* SrHOBr (P63mc, #186): WC bulk modulus 37 GPa
* ordered PbS0.75Te0.25 (Amm2, #38), V_Te (q = 0), 32-atom cell, from the pure elements: OFR2 (remark: doubtful: it includes the strain energy of another functional's geometry) defect formation energy 2.18 eV
* NbW8, thin (100)-oriented layer, about 10 Å thick: DFT-PBEsol lattice parameter along the a axis 3.166 Å, b 9.496 Å, mean NN distance 2.642 Å, thickness t measured between outermost atomic centres 7.802 Å
* Hf3NbCN2 (I4mm, #107): MACE-MPA-0 (machine-learned potential) lowest zone-center optical phonon frequency (negative if imaginary) 110.7 cm-1
* CsBr2(110) (I4/mmm, #139), 6.9 Å film: HISS+SOC EA 2.91 eV
* In2Al2N3P (P3m1), (11-20) surface, 5.1 Å film: DFT-r2SCAN mean NN distance 1.995 Å, z_max − z_min of the slab's atomic positions 4.803 Å, shortest nearest-neighbor distance 1.786 Å
* Ta6WC7 (C2/m), (001) surface, 13.9 Å film: DFT-PBEsol vacuum work function 4.01 eV
* Sc3GeTe2 (C2/c), Ni substituting for Ge, 1 in 6: DFT-r2SCAN (remark: doubtful) ΔE_sub 2.12 eV
* K2Te5 (C2/m, #12), Sb_Te (4-fold site), 1 in 20: DFT-r2SCAN lattice parameter along the a axis 11.28 Å, b 9.010 Å, c 5.858 Å, mean dopant-site bond length (CN = 4) 3.050 Å, relative change in volume per atom -0.579 %
* CrTiHfN3 (P3m1, #156), V_Hf (q = 0), 24-atom cell: MN15-L (remark: not the ground state; doubtful) cell spin magnetic moment 10.85 Bohr magnetons
* Hf2NbSnS8 (P2/m, #10), N_S (next to 1 Hf and 2 Sn), 1 in 16: HISS DOS near EF (about ±0.4 eV) 0.102 states/eV per atom
* SrCo2PAs(100) (I4mm, #107), 3.8 Å film: DFT-HSE06 DOS near EF (about ±0.2 eV) 0.163 states/eV per atom, maximum local spin moment 1.832 Bohr magnetons
* NaPdO6I(11-20) (P312, #149), 5.1 Å film: PET-OMat-S (machine-learned potential) γ_surf 0.99 J/m^2
* Co8Pt3(100) (C2/m, #12), 7.8 Å film: DFT-PBEsol γ_surf 2.84 J/m^2
* WV2O6 (P42/mnm, #136): DFT-r2SCAN net magnetization 0.44 μB per atom
* Na2MnBr2Cl2 (Pmm2, #25): DFT-HSE06 bulk modulus 17 GPa